DFT results

- the gas-phase dissociative electron attachment e⁻ + MoBr(CO)4 → MoBr(CO)3⁻ + CO: r2SCAN-D4//ωB97X-D3(BJ) (remark: not checked against measurements) thermochemical threshold energy at 0 K -2.33 eV
- hydroxylated monoclinic HfO2(-111), with 2.3 terminal OH and 2.3 bridging OH per nm², Cl atom (bonded to H, and to Hf of the surface; donating an H bond to O) of intact adsorbed HCl, coverage 0.76 per nm²: r2SCAN ΔSCF on r2SCAN+rVV10 geometries (remark: its lab check passed, but had no case like this; at best metastable, as a reacted form is lower) core-level Cl 2p3/2 binding energy (from the vacuum level of the adsorbate-free surface, calibrated to one measured line) 205.56 eV
- Si_i in amorphous Ti35Al15N50, geometry-optimized from the largest cavities, site average: r2SCAN (remark: a learned potential made the glass) Bader charge of Si (at rest) 2.39 e, Bader volume of Si (at rest) 7.2 Å³, magnetic moment of Si (at rest) 0.0 μB, distance from Si to its nearest atom (at rest) 1.75 Å
- interstitial C near the SiO2/4H-SiC interfaces on both polar faces, 0.6 Å into the amorphous SiO2 from interface 2, the C face, (000-1), of 4H-SiC against SiO2, bonded to 1 C + 2 O at charge +2, bonded to 1 C + 1 H + 1 O + 1 Si at charge -2: HSE06 (remark: one site in one model; the defect moves or rebonds away from this site) net spin moment (charge state -2) 0.00 μB, length of the C atom's shortest bond, to H (charge state -2) 1.103 Å, intrinsic atomic orbital (IAO) charge of the C atom (charge state -2) -0.23 e
- m-zirconium(IV) oxide, F_i defect, total magnetization (μB): 1 for q = 0, 0 for q = -1, metastable minimum for q = 0: HSE06 (remark: such values missed their lab check) effective phonon energy (charge 0, along the 0/-1 configuration coordinate) 36 meV, relaxation energy (charge -1, from the geometry of charge 0) 1.64 eV, Huang Rhys factor (charge -1, from the geometry of charge 0) 38, effective phonon energy (charge -1, along the 0/-1 configuration coordinate) 39 meV, emission width at 0 K (electron capture at charge 0) 0.65 eV
- copper, Fe_Cu defect: r2SCAN (remark: the same calculation in PBEsol missed its lab check) isotropic principal value of the elastic dipole (positive if it expands the crystal) 1.3 eV
- amorphous Ga2O3, O atom (bonded to 3 Ga at 1.86 to 1.96 Å), defect-free, quenched sample 2: LAK on r2SCAN geometries (remark: such values missed their lab check; a learned potential made the glass) quadrupole coupling C_Q of ¹⁷O 4.91 MHz
- gaseous dicobalt octacarbonyl (Co2(CO)8), O atom (bonded to C; O-C 1.14 Å; one of 6 alike), one molecule in free space: PBEsol ΔSCF on r2SCAN+rVV10 geometries core-level O 1s binding energy (from the vacuum level, calibrated to one measured line) 540.14 eV, core-level O 1s binding-energy shift (relative to O bonded to 2 H in gaseous H2O) 0.24 eV
- amorphous InGaZnO4 (a-InGaZnO4), Ga atom (bonded to 4 O at 1.81 to 1.91 Å), quenched structure 8, no defects: HSE06 on r2SCAN geometries (remark: such values missed their lab check; a learned potential made the glass) quadrupole coupling C_Q of ⁷¹Ga -20.3 MHz
- gas-phase dissociative ionization e⁻ + Mo(Me-amd) → Mo + Me-amd⁺ (rearranged) + 2 e⁻, Me-amd: N,N'-dimethylacetamidinato: CCSD(T)//ωB97X-D3(BJ) (remark: not checked against measurements) thermochemical threshold energy at 0 K 10.99 eV
- α-tin(II) oxide, S_O defect: HSE06 distance from the S atom to its nearest neighbour, Sn (charge 0) 2.49 Å, displacement of the S atom from the lattice site (charge 0) 0.41 Å
- lone Co adatom on an Sn-doped Co(0001) surface (1/4 of top-layer sites substituted): r2SCAN+rVV10 (remark: not checked against measurements; the added element's arrangement is assumed) hopping diffusion barrier in the easiest direction 0.486 eV
- a-SiO2 surface with an areal OH density of 4.1 × 10¹⁴ cm⁻², reaction O-H* + SiMe(OMe)3 → O-SiMe(OMe)2* + MeOH (first ligand exchange), 1.45 nm² supercell: RPBE//r2SCAN+rVV10 (remark: r2SCAN+rVV10 missed its lab check on barriers; one patch of a glass that a learned potential made) activation barrier (from the adsorbed state) 1.03 eV, transition-state energy (relative to the separated reactants) 1.16 eV, reverse barrier (from the adsorbed products) 1.41 eV, overall barrier (largest rise from any state to a later one, desorption included) 1.16 eV
- Si-O bond-breaking step in wet etching of a silylated oxide or low-k film by aqueous OH⁻ (cluster model SiF3-OSi(CH3)3), extra explicit waters: 3, etchant: 1 M, mechanism: associative: ωB97M-V/SMD//B3LYP-D4 (remark: this method missed its lab check; in ωB97M-V/SMD it lies below a neighboring minimum, so is no barrier from that side) Gibbs energy of the fourth transition state relative to the separated reactants (Si-O breaks, 25 °C) -19.4 kJ/mol
- bare C54-TiSi2(001), C atom (in C6H7; bonded to H and 2 C, and to Ti of the surface; one of 4 alike) of reacted Pt(MeCp)Me3 (split into C3H9Pt (on Si and Ti) and C6H7 (on Ti)), coverage 0.64 per nm²: RPBE ΔSCF on r2SCAN+rVV10 geometries (remark: its lab check passed, but had no case like this; the thin slab distorts; the surface is metastable, as it has a lower form; other products may be lower) core-level C 1s binding energy (from the Fermi level, calibrated to one measured line) 284.39 eV
- Si(111) surface with all other sites capped by H, band of the antisymmetric Si-H stretch of SiH3 bonded to Si (2 modes per cell) at the reacting site after the step SiH4(g) → SiH3* + H* (at two neighbouring top atoms (bare Si and bare Si)), cell area 1.2 nm²: rev-vdW-DF2 (remark: the product may have lower forms) harmonic wavenumber (intensity-weighted mean) 2143 cm-1
- Si-terminated NiSi2(111) with O at the transition state for inward diffusion, 2.0 O/nm², most stable subsurface site at depth ≤ 2.58 Å ↔ most stable site at depth 2.58–5.16 Å: rev-vdW-DF2 vibrational frequency of O in the fixed host (lower of two modes across the path) 351 cm⁻¹, vibrational frequency of O in the fixed host (higher of two modes across the path) 659 cm⁻¹
- gaseous GaI, name: gallium monoiodide: ωB97X-D3(BJ) Hirshfeld charge on the Ga atom 0.25 e, Hirshfeld charge on the I atom -0.25 e
- Al(CH3)I(ads) → Al(CH3)(ads) + I(ads) on the Mo(110) surface: harmonic transition-state theory on rev-vdW-DF2 (remark: this method missed its lab check on barriers; an adsorbate has partly split; a pose with a barely broken bond is lower; an earlier saddle may be higher) log10 of the forward rate constant in s⁻¹ (200 °C) 12.9, log10 of the forward rate constant in s⁻¹ (300 °C) 12.8, log10 of the forward rate constant in s⁻¹ (400 °C) 12.8
- TiCl4 on unterminated 4H-SiC(11-20), molecular adsorption, coverage 0.93 nm⁻²: r2SCAN+rVV10 shortest bond from adsorbate Cl to surface Si 2.16 Å, shortest bond from adsorbate Ti to surface C 2.00 Å, largest change in Ti-Cl bond length on adsorption 0.376 Å
- a Si dangling bond (backed by two Si and one O) near the interface of SiO2 on Si(001) under 1.5% biaxial tension, 0.8 Å into the Si from interface 2: HSE06 (remark: one site in one model; this method failed its lab check) effective correlation energy U (charge 0) 0.78 eV
- amorphous silicon oxycarbide with 9% C and no H (modelled as Si42C10O64), one triplet O2 molecule, at one cell's bottleneck, in a ring of 6 Si, 1 C and 5 O atoms, centred 1.7 Å from the nearest atom of the undisturbed glass, closest contact O to O 2.31 Å: r2SCAN+rVV10 (remark: the glass is a bond-switching model; the search can miss sites where the gas takes an electron or reacts) length of the hop over the barrier 8.2 Å, largest net move of an atom of the glass in the hop over the barrier 0.0 Å, barrier of that single hop from its shallower side (at coarser settings) 2.41 eV, barrier of that single hop from its deeper side (at coarser settings) 2.43 eV
- Si adatom on Si/W-terminated W5Si3-type W5Si3(101), unreconstructed surface: RPBE (remark: not checked against measurements; uses lower magnetic states in which it wasn't relaxed; another, rearranged cut of this plane is lower; this ideal face wouldn't be stable in equilibrium) effective formation energy (against the bulk, stoichiometric crystal at 300 °C) -0.31 eV
- tetragonal (P42/nmc) HfO2 co-doped with Al on 6.25% and Sc on 6.25% of the cation sites, with compensating vacancies on 3.12% of the O sites, σ = 0, single SQS configuration, Hf28Al2Sc2O62: r2SCAN (remark: not checked against measurements; the tetragonal cell is distorted, and is tetragonal only on average) mean optical permittivity 4.57
- a 3-atom Ru cluster on TiN(111), with a full layer of NH in the places of the next N, lowest form found, unreacted with the surface: r2SCAN+rVV10 (remark: this method missed its lab check; rests on an intact structure that is metastable against reacting with the surface; an idealized termination) binding energy per atom against isolated adatoms (positive if bound) 0.25 eV, energy to detach one atom as an isolated adatom 1.00 eV, energy per atom relative to the bulk metal 3.49 eV, binding energy per atom against free atoms (positive if bound) 3.18 eV
- reaction Rh(cod)(Cp)* → Rh(cyclo[CH2CH2CHCHCH2CHCHCH])(Cp)* + H* on Rh(111) precovered with 10.2 H per nm², 1.57 nm² cell, cod: 1,5-cyclooctadiene: harmonic transition-state theory on rev-vdW-DF2 (remark: this method missed its lab check on clean surfaces' barriers; any barrier to entering the layer is left out; may be too fast, as any rise to the separated fragments isn't counted) log10 of the reaction probability per collision from the gas (300 °C, if the layer doesn't block it) 0.0
- NiAl (CsCl prototype), Σ3 (111)[1-10] symmetric tilt grain boundary, P on Al site, segregation site: most compressed Al, boundary area per solute atom = 0.57 nm²: r2SCAN (remark: not checked against measurements) segregation energy from a substitutional site in bulk NiAl (negative if bound) -0.36 eV
- adlayer of EtCp on Si-terminated IrSi(011) (axes b < a < c), surface cell area 1.57 nm²: rev-vdW-DF2 (remark: not checked against measurements) mean formation energy per adsorbate (0.6 per nm², against CH4(g) and H2(g)) 5.79 eV, mean formation energy per adsorbate (1.3 per nm², against CH4(g) and H2(g)) 5.76 eV, mean formation energy per adsorbate (1.9 per nm², against CH4(g) and H2(g)) 5.76 eV, mean formation energy per adsorbate (2.5 per nm², against CH4(g) and H2(g)) 5.74 eV, mean formation energy per adsorbate (3.2 per nm², against CH4(g) and H2(g)) 5.97 eV, mean formation energy per adsorbate (3.8 per nm², against CH4(g) and H2(g)) 6.21 eV
- CoSi2(111) without adsorbates, its outer trilayer consisting of one Co plane between two Si planes, surface Co atom (bonded to 7 Si, and to S of the adsorbate; 0.5 Å below the adsorbate-free surface's top heavy atom) beside reacted H2S (split into SH (on Co and Si) and H (on Co)), 0.91 nm⁻² coverage: RPBE ΔSCF on r2SCAN+rVV10 geometries (remark: its lab check passed, but had no case like this; its calibration, in a metal, may not carry over; other products may be lower) core-level Co 2p3/2 binding energy (from the Fermi level, calibrated to one measured line) 778.42 eV
- the gas-phase dissociation SeBr4 → SeBr3 + Br: r2SCAN-D4//ωB97X-D3(BJ) (remark: not checked against measurements) bond dissociation energy at 0 K 1.28 eV
- product complex in the Hf(SiCl3)Cl3 + HCl silylation channel of the gas-phase HfCl4 + SiHCl3 reaction, calculated as a singlet: PW6B95-D3(BJ)//ωB97X-D3(BJ) (remark: not checked against measurements) enthalpy at 298 K relative to the separated reactants 153.0 kJ/mol
- sphalerite-type Al0.75Sc0.25N with Ca and Zr occupying 2.08% and 2.08% of the cation sublattice, respectively, σ = 0, single SQS configuration, Al34Sc12ZrCaN48: HSE06 on r2SCAN+rVV10 geometries (remark: not checked against measurements) energy relative to the wurtzite phase 120.0 meV per formula unit